Simulation summary

orthorhombic Ba$_2$IrZn in Amm2, #38 | r²SCAN | Ba 5d contribution to N(E$_F$) in states per eV per Ba atom 0.59 | Ir 5d contribution to N(E$_F$) in states per eV per Ir atom 0.42 | Zn 3d contribution to N(E$_F$) in states per eV per Zn atom 0.012